compound & system & method & remark & Zr 3d5/2 binding energy (referenced to the vacuum level of the adsorbate-free surface, calibrated to one measured line) [eV] \\
\hline
hydroxylated m-ZrO$_2$(-111) at a bridging OH coverage of 4.5 nm⁻² & Zr atom (in C5H6OZr; bonded to O and 5 C, and to 3 O of the surface) of the adsorbed product of the step (O)2Zr(C5H5)(NMe2)* + H2O → (O)2Zr(C5H5)(OH)* + HNMe2 (earlier: ZrCp(NMe2)3 binds at O-H and loses NMe2 as HNMe2, then the grafted group loses NMe2 as HNMe2 to another O-H), adsorbed at a surface density of 0.75 × 10¹⁴ per cm² & HSE06 ΔSCF on r2SCAN+rVV10 geometries & its lab check passed, but had no case like this; its calibration, in a metal, may not carry over; the product may have lower forms; less sure for a transition metal in a compound & 185.80 \\